Computed values

chalcopyrite BeP2Si by GGA-PBEsol (remark: doubtful) → static k value 10.8
Ba2O6SrZn3 (C2) by r²SCAN+D3(BJ) → static k value 12.9
AgIn2LiSe4 (I-4) by GGA-PBEsol (remark: doubtful) → static k value 10.8
Na2Al2SSe3 (C2), on the lattice of Ag2Al2SSe3 by r²SCAN → static k value 6.1
GeLiOsTa (F-43m) by GGA-PBEsol → static k value 36.6
BeMgSi2P4 (I-4) by GGA-PBEsol (remark: doubtful) → static k value 11.4
CaO6PbSrZr (R3) by r²SCAN → static k value 21.5
Ca2F6Mg (P-31m) by r²SCAN → static k value 6.6
IrSbP (P21/c), +1.5% biaxial strain in the (001) plane by r²SCAN (remark: doubtful) → static k value 25.5
AgRbS2Zn (C2/c) by GGA-PBEsol (remark: doubtful) → static k value 13.5
AsAuCs2 (Cmcm), at 4 GPa by r²SCAN (remark: doubtful) → static k value 11.1
CaPtAs2O8 (C2/m), +2% biaxial strain in the (001) plane, other dimensions held by r²SCAN → static k value 11.5
AsF6NaRb2 (Fm-3m) by r²SCAN+D3(BJ)-ATM → static k value 8.6
Br4Ca2Cl2KNa (Amm2) by GGA-PBEsol → static k value 8.0
wurtzite MgSe (P63mc), +1% biaxial strain in the (0001) plane by r²SCAN → static k value 6.8
Ca4BiTe2I (I4/mmm) by r²SCAN → static k value 12.6